{"formula": "brookite titanium dioxide", "case": "(010) surface plane, 13.8 Å film", "xc": "Buckingham (force field)", "E_surf [J/m^2]": 2.18, "experimental value": "TiO2 (brookite, Pbca): mean surface energy 1 J/m² (calorimetry)"}
{"formula": "trigonal NNbTa", "sg": "#156", "case": "(112̄0) surface plane, 4.6 Å film", "xc": "GGA-PBEsol", "E_surf [J/m^2]": 2.92}
{"formula": "trigonal C₂Na₂Pd", "sg": "#164", "case": "(112̄0) surface plane, 8.9 Å film", "xc": "r²SCAN", "E_surf [J/m^2]": 0.49}
{"formula": "orthorhombic ordered Mg₀.₅Zn₀.₅O", "sg": "#26", "case": "(010) surface plane, 16.8 Å film", "xc": "GGA-PBEsol", "E_surf [J/m^2]": 1.31}
{"formula": "monoclinic ordered Hf₀.₅Zr₀.₅O₂", "sg": "#7", "case": "(010) surface plane, 10.1 Å film", "xc": "LDA", "remark": "doubtful: it includes the strain energy of another functional's geometry", "E_surf [J/m^2]": 2.18}
{"formula": "rock-salt ScP", "sg": "Fm-3m", "case": "(001) surface, 13.3 Å film", "xc": "BLYP", "remark": "doubtful: it includes the strain energy of another functional's geometry", "E_surf [J/m^2]": 0.49}
{"formula": "Pd4S", "sg": "P-421c", "case": "(001) surface, 5.5 Å film", "xc": "r²SCAN", "E_surf [J/m^2]": 1.13}
{"formula": "HfTi2N3", "sg": "I4/mmm", "case": "(110) surface, 8.7 Å film", "xc": "GGA-PBEsol", "E_surf [J/m^2]": 1.59}